Computed values

At the r²SCAN with spin-orbit coupling level, CuZnGeSi2As5 [P1] shows a r²SCAN spin-splitting energy ΔE at the CBM of 5 meV, a Rashba parameter at the conduction band minimum (r2SCAN) of 0.15 eV Å, a single-axis share of the spin texture at the conduction band minimum in r²SCAN of 55 %, an overall single-axis fraction of the CBM spin texture (r2SCAN) of 55 % and a r2SCAN VBM valley splitting of 0.000 meV. At the r²SCAN+rVV10 level, CaInSbTe [P3m1, #156] shows an E_f of -0.9 eV per atom.